orthorhombic K2PdH3Cl [Amm2] / DFT-HSE06 / unit-cell parameter a 3.936 Å / unit-cell edge length b 9.209 Å / length of lattice vector c 7.723 Å / mass density 2.647 g/cm³ / average distance from each atom to its closest neighbor 2.072 Å / nearest-neighbor distance averaged over Cl atoms 2.454 Å
monoclinic Ti2CoIn [C2/m], (100) facet, 18.5 Å thin film / DFT (LDA) (remark: doubtful: it includes the strain energy of another functional's geometry) / specific surface energy 1.89 J m-2
chalcopyrite cadmium tin diarsenide, In incorporated on the Sn sublattice, substituted fraction x = 1/8 / DFT-HSE06 (remark: doubtful: it includes the strain energy of another functional's geometry) / ΔE_sub 0.39 eV
rhombohedral BaNi2Si [R-3m] / DFT (LDA) (remark: doubtful: it includes the strain energy of another functional's geometry) / formation enthalpy -0.47 eV/atom
monoclinic NaAgF2 [C2/m] / DFT-PBEsol / volume 15.1 Å3/atom
CsLi2H3O3 [P21/m] / DD-RSH-CAM / calculated largest E_g near the Fermi energy 8.752 eV / calculated occupied-unoccupied gap 8.752 eV
VCuAl, (001) film, about 8 Å thick, with Ag for the outermost Cu / DFT-PBEsol / average distance from each atom to its closest neighbor 2.585 Å / z_max − z_min of the atomic positions 7.463 Å / d_NN between a substituted site and the rest of the film 2.664 Å
CsZnAs [P63/mmc], neutral Zn-on-As antisite, 24-atom cell / DFT-HSE06 (remark: doubtful: the moment doesn't fit the electron count, so bands are partly filled on this k-mesh) / calculated occupied-unoccupied gap 0.000 eV / cell spin magnetic moment 1.5 μ_B / maximum local spin moment 0.134 μ_B
tetragonal Ti2Ta2Co [I4/mmm], neutral Co antisite on the Ta site, 25-atom simulation cell / WC (remark: doubtful) / cell spin magnetic moment 1.231 μ_B
cubic FeRhPdZn [F-43m], (110) facet, 6.3 Å thin film / DFT-HSE06 / WF 4.38 eV
orthorhombic Sc6Zn5Si [Cmmm] / MS-PBEl / D(E) averaged from about 0.4 eV below to about 0.4 eV above E_F 0.655 states/eV per atom
anatase TiO2 [I41/amd] / DFT-HSE06 / calculated smallest direct gap 4.035 eV [experiment: smallest direct gap 3.5 eV (anatase)]
orthorhombic HfNb2B4 [Immm], neutral Hf antisite on the Nb site, 35-atom simulation cell / DFT-HSE06 / D(E) averaged from about 0.4 eV below to about 0.4 eV above E_F 0.136 states/eV per atom
rhombohedral CdAl4As4S [R3m] / DFT-r2SCAN / unit-cell parameter a 8.059 Å / length of lattice vector c 49.65 Å
trigonal Y3GeTe2 [P-3m1] / DFT-r2SCAN / unit-cell parameter a 4.281 Å / length of lattice vector c 10.70 Å
orthorhombic Sr8Bi3SbO2 [Amm2] / PBEsol+D3(BJ) (remark: doubtful: a reported test of magnetic order or of stability may not show what is said of it) / calculated electronic band gap 1.03 eV